DFT results

At the r²SCAN level, cubic V-Cr-Co compound V6CrCo (space group Pm-3) shows an elastic modulus c11 of 353 GPa, an elastic modulus c12 of 118 GPa and an elastic modulus c44 of 73.1 GPa.